{"compound": "a-SiO₂ (1.4 free OH nm⁻²)", "system": "etch step (*O)2SiF2 + HF(g) + HF(g) → (*O)SiF3 + *OH + HF(g) (HF breaking the Si-O back bond, with a second HF as the proton's relay; once the site has reacted with 1 HF), at the Si that starts bonded to F at 1.58, F at 1.58, O at 1.59 and O at 1.61 Å, whose 1.59 Å bond breaks, 1.45 nm² cell", "method": "r2SCAN+rVV10", "remark": "one patch of a glass that a learned potential made; one site of one small amorphous model; other bonds change too; the product has a lower form; the surface is metastable, as it has a lower form", "new Si-F bond length in the product [Å]": 1.58, "new O-H bond length in the product [Å]": 0.96}